Calculated properties

DFT-PBE gives cubic CsPbF3 (space group Pm-3m, No. 221) (P = 2 GPa) a mean electron mass of 0.43 m_e.

DFT-PBE gives Mg3CdZn4O8 (space group Pm, No. 6) a mean electron mass of 0.22 m_e.